First-principles data

CH2C(C)C(C)CO* → CH2C(C)CC* + CO* on Ru(0001) by optB88-vdW//rev-vdW-DF2 (remark: not checked against measurements) → reaction energy with each species adsorbed separately -0.54 eV